HSE06 gives GeSiS4 in I-4 a calculated direct band gap of 3.79 eV and a calculated SOC-corrected band gap of 3.56 eV.
HSE06 gives Cu2HgSiSeS3 in Cm a calculated direct band gap of 1.39 eV.